1. Ag1 Al1 Li2 in F-43m: optPBE-vdW density of states within about 0.2 eV of the Fermi energy 0.333 states/eV per atom, avg. Fermi velocity v_F 9.780 10⁵ m/s, direction-averaged Drude plasma frequency 7.426 eV, mean ρ_0 × λ over crystal directions 9.092 10⁻¹⁶ Ω m²
2. In1 Lu1 O7 Si2 in C2: sX-LDA calculated bandgap 5.18 eV
3. Ge5 N8 Si1 in F-43m, biaxially strained by +1.5% in the (111) plane: GGA-PBEsol frequency of the lowest Γ-point optical mode (negative values denote imaginary frequencies) 138.8 cm⁻¹, mean κ_lat (T = 300 K) 33.61 W/m-K, phonon thermal conductivity κ_ph in the plane normal to c at room temperature 32.97 W/m-K, lattice thermal conductivity parallel to c (300 K) 34.88 W/m-K, directionally averaged lattice thermal conductivity at room temperature without isotope scattering 35.21 W/m-K
4. Ga1 Ge1 V4 in P4/mmm, biaxially strained by +2% in the (001) plane: mBEEF calculated bandgap 0.00 eV